First-principles data

At the DFT-PBEsol level, gallium(III) phosphide (R3̄m) (+3.6% biaxial strain in (0001), no Poisson relaxation) shows a lowest q = 0 optical phonon frequency ν_opt (minus sign if imaginary) of 69.55 cm-1.
At the DFT-PBE level, Sr2AlSbO6 (Fm-3m) shows a lowest q = 0 optical phonon frequency ν_opt (minus sign if imaginary) of -90.17 cm-1, an orientationally averaged electronic relative permittivity εr,∞ of 4.000, a static refractive index n(0) averaged over directions of 2.000 and a birefringence n∥ − n⊥ relative to the optic axis of 0.000.
At the DFT-PBEsol level, Ga₂S₂Te (I4₁md) (+3.6% biaxial strain in (001), no Poisson relaxation) shows a lowest q = 0 optical phonon frequency ν_opt (minus sign if imaginary) of 40.38 cm-1, an orientationally averaged electronic relative permittivity εr,∞ of 6.413, a static refractive index n(0) averaged over directions of 2.533 and a birefringence n∥ − n⊥ relative to the optic axis of -0.135.
At the MACE-MPA-0 (machine-learned potential) level, MgZn₂HgSe₄ (Pmm2) (+0.5% (001) biaxial strain) shows a lowest q = 0 optical phonon frequency ν_opt (minus sign if imaginary) of 30.38 cm-1.